Sc$_4$Te$_3$Se [Pm-3m, No. 221] was studied in PET-OMat-S (machine-learned potential) (remark: doubtful: the cell and its end members may not have kept one structure), where its formation energy referenced to the Fm-3m phases of ScSe and ScTe equals 38.91 meV/atom.
Within mBEEF, a hafnium substitutional on yttrium ($\mathrm{Hf_{Y}}$) in YSc$_2$Pd$_4$In [R-3m, No. 166] (1 in 4) is found to have a substitution energy E$_{sub}$ of 0.03 eV.
Ru$_2$CoNi [R-3m, No. 166] was studied in GGA-PBEsol, where its a equals 2.586 Å, its c-axis length equals 24.85 Å, its density ρ equals 11.07 g/cc, its ⟨d$_{NN}$⟩ equals 2.543 Å and its shortest nearest-neighbor distance equals 2.533 Å.
Within r²SCAN, the (110) surface of HgZnSSe [P2221] (12.2 Å film) is found to have a surface energy per unit area of 0.27 J/m².
Within r²SCAN, TaPt$_5$(100) surface [C2/m, No. 12] (12.6 Å film) is found to have a surface energy per unit area of 2.09 J/m².
A nickel substitutional on germanium ($\mathrm{Ni_{Ge}}$) in WGe$_2$ [I4/mmm, No. 139] (25% Ni) was studied in r²SCAN, where its density of states within about 0.4 eV of the Fermi energy equals 0.810 states/eV per atom.
LaH$_2$I [P-3m1, No. 164] was studied in N12-SX, where its theoretical E$_g$ (direct) equals 3.466 eV and its hole effective mass (harmonic mean over directions) equals 0.942 m0.
HfCoSi [P4/nmm, No. 129] was studied in GGA-PBEsol (remark: without LO-TO splitting), where its highest Γ-point phonon frequency equals 412 cm⁻¹.
A gallium substitutional on copper ($\mathrm{Ga_{Cu}}$) in tetragonal CuCr$_2$O$_4$ [I4$_1$/amd, No. 141] (1 in 4) was studied in GGA-PBEsol, where its substitution energy E$_{sub}$ equals -2.09 eV.
K$_3$LaBr$_6$ [R-3, No. 148] was studied in SOGGA (remark: doubtful: it includes the strain energy of another functional's geometry), where its ΔH$_f$ equals -1.92 eV per atom.
Within GGA-PBEsol, Co substituting for Ru in TaRuCu2 [I4/mmm] (1 in 9) is found to have a density of states within about 0.4 eV of the Fermi energy of 0.379 states/eV per atom.
YNbAsO(100) surface [P4/nmm, No. 129] (3.9 Å film) was studied in SevenNet-0 (machine-learned potential), where its surface energy per unit area equals 0.97 J/m².
A neutral O interstitial in Mo6PtAl [P-4m2] (32-atom cell) was studied in vdW-DF-C09, where its density of states within about 0.4 eV of the Fermi energy equals 0.662 states/eV per atom.
MgTaGe(001) surface [P4/nmm, No. 129] (14.0 Å film) was studied in GGA-PBEsol, where its density of states within about 0.2 eV of the Fermi energy equals 0.579 states/eV per atom.
Within r2SCAN+SOC, Li2CaAg2P2 [R-3m] is found to have a density of states within about 0.2 eV of the Fermi energy of 0.069 states/eV per atom.
Within HSE, SrLa$_2$Bi$_9$ [P4/mmm, No. 123] is found to have a density of states within about 0.4 eV of the Fermi energy of 0.484 states/eV per atom.
Within r²SCAN, the (11-20) Sc4PdZnGa2 surface [R-3m] (11.7 Å thick film) is found to have a surface energy per unit area of 1.34 J/m².
A manganese substitutional on iron ($\mathrm{Mn_{Fe}}$) in NaLa$_2$FeO$_6$ [R-3, No. 148] (1 in 4) was studied in vdW-DF-cx (remark: doubtful: it includes the strain energy of another functional's geometry), where its substitution energy E$_{sub}$ equals -0.74 eV.
Within HSE, a magnesium substitutional on silver ($\mathrm{Mg_{Ag}}$) in Pt$_6$AgSn [P4/mmm, No. 123] (1 in 4) is found to have a substitution energy E$_{sub}$ of -2.96 eV.
Within r2SCAN+D4, Cu$_3$InSe$_4$(100) surface [I-42m, No. 121] (5.6 Å film) (remark: doubtful: it includes the strain energy of another functional's geometry) is found to have a surface energy per unit area of 0.97 J/m².
SrMg$_5$Sn$_2$O [Cm, No. 8] was studied in GGA-PBEsol, where its ΔH$_f$ equals -0.68 eV per atom.
Rh$_2$Sn(110) surface [Pnma, No. 62] (8.4 Å film) was studied in HSE, where its work function equals 4.38 eV.
Within MACE-MPA-0+D3(BJ) (machine-learned potential), the neutral nitrogen self-interstitial ($\mathrm{N_{i}}$) in In$_3$N$_2$P [P1, No. 1] (24-atom cell, from the pure elements) is found to have a ΔE$_f$ of 1.77 eV.
Within PET-OMat-S (machine-learned potential), Zn4Sn4PNAs6 [P1] is found to have a G$_{VRH}$ of 31.44 GPa, an E$_{Hill}$ of 79.91 GPa, a maximum zone-centre phonon frequency ω$_{max}$ of the modelled cell of 453.3 cm⁻¹, a formation energy referenced to the C2 phases of Zn$_2$Sn$_2$PAs$_3$ and Zn$_2$Sn$_2$NAs$_3$ of 12.70 meV/atom, an isotropic Poisson ratio (VRH) of 0.271 and a polycrystalline longitudinal elastic wave velocity v$_l$ of 4.333 km/s.
Within WC, a neutral tantalum vacancy ($\mathrm{V_{Ta}}$) (site 3 of 5) in Ta$_7$NbC$_8$ [P2/m, No. 10] (32-atom cell) is found to have a density of states within about 0.4 eV of the Fermi energy of 0.299 states/eV per atom.
CdSnZn$_2$Te$_4$(100) surface [I-4, No. 82] (13.0 Å film) was studied in HSE (remark: doubtful: the cells may differ in a second way, such as a distortion that only some of them made, so their differences needn't come from the stated change), where its theoretical E$_g$ (direct) equals 1.359 eV.
Within GGA-PBEsol, a (11-20) thin film of Zr$_3$O (about 11 Å thick) is found to have a density of states within about 0.2 eV of the Fermi energy of 0.880 states/eV per atom.
ZrSHCl [R3m, No. 160] was studied in r2SCAN+D3(BJ), where its m$_e$* equals 1.02 m0.
A neutral In vacancy in ScInGaN3 [Cc] (36-atom cell) was studied in OFR2, where its cell spin magnetic moment equals 3 Bohr magnetons and its largest atomic spin magnetic moment equals 0.566 Bohr magnetons.
Within HSE, a (110) thin film of Mg$_2$YAg (about 7 Å thick, with Cd for the outermost Mg) is found to have a theoretical band gap of 0.00 eV.
A tin substitutional on aluminum ($\mathrm{Sn_{Al}}$) in Sc$_3$Zn$_8$Al [R3m, No. 160] (1 in 4) was studied in SG4, where its density of states within about 0.4 eV of the Fermi energy equals 0.698 states/eV per atom.
A sodium substitutional on platinum ($\mathrm{Na_{Pt}}$) in Cu3Au-type PtCu$_3$ (12.5% Na) was studied in r²SCAN, where its density of states within about 0.4 eV of the Fermi energy equals 0.360 states/eV per atom.